DFT results

- electron-induced dipolar dissociation of gaseous SnH3I into I⁻ and SnH3⁺: ωB97M-V//ωB97X-D3(BJ) (remark: not checked against measurements) thermochemical threshold energy at 0 K 7.33 eV
- TiCl4 adsorbed on Ge(100)-(2×1), with one Cl on each dimer atom, coverage 0.78 per nm², intact: r²SCAN+rVV10 deformation energy of the surface 0.00 eV, deformation energy of the adsorbate 0.00 eV, interaction energy of the deformed adsorbate and surface -0.30 eV, nonlocal dispersion term of the adsorption energy -0.22 eV, zero-point energy change on adsorption 0.01 eV, highest harmonic wavenumber of the adsorbate 502 cm-1
- bare Cu(111), reaction pyrrole → C4H4N* + H* (by C-H scission), 0.88 nm² cell: optB88-vdW//r²SCAN+rVV10 (remark: not checked against measurements) reaction energy (from the separated reactants to the adsorbed products, with the surface annealed) 0.00 eV
- TiN (titanium nitride) in Fm-3m, cubic, platinum diffusion by exchange with a vacancy, on N's site, paired with a vacancy of N, rich limits set by the pure elements or spontaneous vacancies, ignoring other compounds: r2SCAN meta-GGA (remark: this method missed its lab check; diffusion in real samples may be far faster) activation energy of diffusion with equilibrium vacancies (Ti-rich) 3.45 eV, activation energy of diffusion with equilibrium vacancies (N-rich) 5.67 eV
- amorphous 1:2:1 indium-gallium-zinc oxide, Ga atom (neighbours O at 1.83, 1.87 and 1.90 Å; H at 1.55 Å; nearest metal Ga at 3.16 Å; 1.55 Å from the defect) at an O vacancy holding two H (charge 0; as two H on metals; the missing O was bonded to 1 In, 2 Ga and 1 Zn; nearest metals Ga at 1.8 Å, Ga at 2.1 Å, In at 2.1 Å, Zn at 2.6 Å and Zn at 3.6 Å): LAK on r²SCAN geometries (remark: such values missed their lab check; a learned potential made the glass) quadrupole coupling C_Q of ⁷¹Ga -21.6 MHz, field-gradient asymmetry η 0.21
- an isolated pair of neutral Co and Ru atoms, lowest electronic state found, head-on collision, by centre-of-mass energy: scalar-relativistic CCSD(T) (remark: not checked against measurements; less sure, as one determinant describes the pair poorly) distance of closest approach (at 1 eV) 1.670 Å, distance of closest approach (at 3 eV) 1.587 Å, distance of closest approach (at 10 eV) 1.423 Å, distance of closest approach (at 100 eV) 1.009 Å, distance of closest approach (at 300 eV) 0.802 Å
- amorphous In-Ga-Zn oxide (In:Ga:Zn = 2:2:1), O atom (bonded to 1 In and 2 Ga; 3.74 Å from the defect) at interstitial H (charge -1; as H on metal; nearest metals Ga at 1.8 Å, In at 1.9 Å, Ga at 2.8 Å, In at 3.1 Å and In at 3.3 Å): r2SCAN meta-GGA (remark: such values missed their lab check; a learned potential made the glass; usually not the lowest form at this charge) quadrupole coupling C_Q of ¹⁷O 5.58 MHz, field-gradient asymmetry η 0.20
- ScCp3 adsorbed on hydroxylated α-Al2O3(0001), with 15.3 bridging OH per nm², coverage 0.73 per nm², intact: rev-vdW-DF2//r²SCAN+rVV10 (remark: not checked against measurements) adsorption energy (negative if bound) -0.74 eV